Computed values

- SrRhAtO6 (P312): r2SCAN valence-band hole effective mass within the ab plane 2.8 m_0, hole eff. mass (c direction) 5.8 m_0
- ScAg2Zn (F-43m): r2SCAN Sc 3d projected DOS at the Fermi level (states/eV per Sc atom) 1.68, Ag 4d projected DOS at the Fermi level (states/eV per Ag atom) 0.062, Zn 3d projected DOS at the Fermi level (states/eV per Zn atom) 0.012
- CsUCl6 (R-3m): r2SCAN+U shortest U–Cl distance 2.53 Å, shortest Cs–Cl distance 3.99 Å
- Tl3Bi2ScS6 (C2/m): r2SCAN+rVV10 bismuth electric field gradient (Vzz) -0.82 ×10²¹ V/m², quadrupole asymmetry parameter for bismuth 0.60, Bi quadrupolar coupling magnitude 8.38 MHz, frequency of the uppermost Bi NQR line 1.36 MHz, scandium electric field gradient (Vzz) 0.57 ×10²¹ V/m², quadrupole asymmetry parameter for scandium 0.70
- BaSrYBiO6 (P222): HSE06 calculated band gap Eg 3.72 eV
- LaMnRuGe2 (I-4m2): r2SCAN (remark: metallic, and in good metals electrons carry most of the heat) Pugh's ratio B/G 1.69, longitudinal sound velocity vL 5.00 km s⁻¹, shear-wave speed cs 2.87 km s⁻¹, average sound velocity 3.19 km s⁻¹, Debye characteristic temperature 357 K, minimum lattice thermal conductivity 0.84 W m⁻¹ K⁻¹
- PdPt2In2 (C2/c): r2SCAN optical reflectivity R at 450 nm 44 %, optical reflectivity R at 550 nm 54 %, optical reflectivity R at 633 nm 60 %, optical reflectivity R at 650 nm 61 %
- Sc5Rh6Zn (Immm): r2SCAN E_f -1.00 eV atom⁻¹
- Li2PbMgCl6 (R3): r2SCAN energy above hull (E_hull) 42 meV per atom, crystal binding energy relative to isolated atoms 3.41 eV atom⁻¹, calculated density 3.35 g/cm^3, formation energy E_f calculated with spin–orbit coupling (SOC) -1.826 eV atom⁻¹
- C10H2F4O2S (P-1): HSE06 calculated minimum direct band gap 4.28 eV, calculated energy gap including spin-orbit interaction 4.15 eV
- Sc3Co2NiSn3 (P-62m): r2SCAN B0 110 GPa
- MgRhPt2 (Cmmm): r2SCAN (remark: metallic, and in good metals electrons carry most of the heat) Pugh's ratio B/G 2.07, longitudinal sound velocity vL 4.87 km s⁻¹, shear-wave speed cs 2.64 km s⁻¹, average sound velocity 2.95 km s⁻¹, Debye characteristic temperature 357 K, minimum lattice thermal conductivity 0.94 W m⁻¹ K⁻¹